First-principles data

1. transition state for gas-phase oxidative addition of HF to PtCl₂(CO) to give PtHCl₂F(CO), on the singlet potential energy surface: ωB97X-D3(BJ) F-H distance (breaking bond) 1.52 Å, F-H Mayer bond order (breaking bond) 0.24, Pt-F distance (forming bond) 1.98 Å, Pt-F Mayer bond order (forming bond) 0.56, Pt-H distance (forming bond) 1.57 Å, Pt-H Mayer bond order (forming bond) 0.71